First-principles data

## c-silicon, interstitial F complexed with substitutional Zn, charge 0, spin 1/2, about Cs symmetry, nucleus: Si with 4 Si at 2.35 to 2.36 Å, 5.77 Å from the atom with the most spin
r2SCAN on HSE06 geometries results
net spin on the atom (in its Voronoi cell): 0.015 electrons